First-principles data

formula, space group, system, method, IP [eV], experiment
(10-10) wurtzite zinc monoselenide surface, -, d_slab = 6.9 Å, HSE06@PBE, 6.33, ZnSe (phase not stated): ionisation energy = 6.82 eV (photothreshold)
manganese disulphide (MnS2), P-1, "atomically thin sheet, 1 ML", DFT-LDA, 5.87, -
(110) zinc-blende gallium mononitride surface, -, d_slab = 4.8 Å, PBEsol+D3, 5.63, GaN (P63mc): ionisation energy = 7.5 eV (p-type; sum of electron affinity and band gap)
ilmenite-type LiTaO3, R-3, "(0001) surface, 19.3 Å film", DFT-LDA, 7.06, -
PbSO3, P21/m, "(010) surface, 8.0 Å film", r2SCAN meta-GGA, 6.21, -
YPS (Y2Si2O7), -, "(110)-oriented film, ≈11 Å thick, O → S substitution at the outermost O sites", DFT (PBE), 6.62, -
(11-20) MgZnNF surface, P-6m2, d_slab = 3.5 Å, PBEsol+D3, 5.23, -
(100) Ga2Al2P3Cl3 surface, C2, d_slab = 20.5 Å, vdW-DF-C09, 5.50, -
1T-SnSe2, P-3m1, "sheet, 3 layers", PBE+D3, 6.03, -
(11-20) hexagonal lanthanum sesquioxide surface, -, d_slab = 9.8 Å, DFT (PBEsol), 3.91, -
(100) ordered Hf0.5Ti0.5O2 surface, P2_1, d_slab = 14.8 Å, DFT (PBE), 7.28, -
(001) LiScTe4 surface, P2_1/c, d_slab = 10.4 Å, DFT (PBE), 4.87, -